Crystal  Space group  Functional  Electronic density of states near the Fermi level (within about 0.4 eV) [states/eV per atom]
Ga<sub>3</sub>Al<sub>2</sub>P<sub>3</sub>Sb<sub>2</sub>  No. 160  LDA  0.052